Calculated properties

| crystal | space group | case | theory | result |
|---|---|---|---|---|
| Mg2Ti3AlS8 | R-3m | neutral Al-on-Ti antisite, 28-atom cell | DFT-PBEsol | density of electronic states g(E) within roughly 0.4 eV on either side of the Fermi level 0.500 states/eV per atom; DOS spin polarization near EF 33.64 %; total spin moment per cell 2.905 Bohr magnetons; highest spin magnetic moment among all atomic sites 0.627 Bohr magnetons |
| monoclinic Mg₂NiBr₆ (magnesium nickel bromide) | C2/m | ultrathin sheet, 1 layer | HSE06+D3 | cleavage energy Ecl 0.15 J/m^2 |
| trigonal Sc₃AsS₂(101̄0) | P3̄m1 | 9.6 Å film | DFT-PBEsol | vacuum work function 3.61 eV |
| MgBeSnPbP4 | I-4 | - | SevenNet-0 (machine-learned potential) | E_f -0.09 eV atom⁻¹ |